ZrN (space group Fm-3m), in shear on (110) along [1-10], other stresses relaxed; r2SCAN meta-GGA (remark: past the first instability in r2SCAN); shear-induced dilatation at 14% shear strain 3.0 %; shear-induced dilatation at 17.5% shear strain 4.6 %; shear-induced dilatation at 18.8% shear strain 5.3 %; shear-induced dilatation at 21% shear strain 6.5 %; shear-induced dilatation at 24.5% shear strain 8.4 %